formula & symmetry & case & method & remark & DOS within ~0.4 eV of E$_{F}$ [states/eV per atom] & energy relative to the unstrained structure [meV per atom] \\
\hline
orthorhombic Ca$_{2}$Pt$_{5}$AuAl$_{4}$ & #65 & +1.5% strain applied along the [001] axis & HSE06 hybrid DFT & doubtful & 0.261 & 2.922 \\